DFT results

PBEsol predicts that CaINSr (space group R3m, no. 160) has a bulk modulus of 51 GPa.
SevenNet-0 (machine-learned potential) gives copper cadmium gallium sulfide (CuCdGaS3) (space group Cm, no. 8) (P1 ordering, 57% unlike pairs) a bulk modulus of 62 GPa.
PET-MAD-S 1.6 (machine-learned potential) predicts that CaCu2Se3SiTe (space group Ama2, no. 40) has a bulk modulus of 50 GPa.
PBEsol gives HgPb2S2Te (space group Cm, no. 8) a bulk modulus of 33 GPa.
PET-MAD-S 1.6 (machine-learned potential) predicts that InGa4AlSb6 (space group Pmm2) has a bulk modulus of 47 GPa.
SevenNet-0 (machine-learned potential) predicts that Cs2PSbZn2 (space group P-6m2, no. 187) has a bulk modulus of 22 GPa.
PBEsol predicts that intermetallic Hf4Ni3Zn (space group P4/mmm, no. 123) has a bulk modulus of 152 GPa.
PBEsol predicts that Pd5Ag2S (space group I4mm) has a bulk modulus of 142 GPa.
PET-OMAD-S (machine-learned potential) gives intermetallic Pt4In3Ga (space group I4/mmm, no. 139) (remark: doubtful: this method may have relaxed the cell to another structure than the given one) a bulk modulus of 153 GPa.
rev-vdW-DF2 predicts that Ge2LaPtSi (space group I4mm, no. 107) has a bulk modulus of 100 GPa.
PBEsol gives NiOs2PdSn4Ta4 (space group I-4, no. 82) a bulk modulus of 178 GPa.
PET-OMat-S (machine-learned potential) gives intermetallic TaPt5 (space group C2/m, no. 12) a bulk modulus of 247 GPa.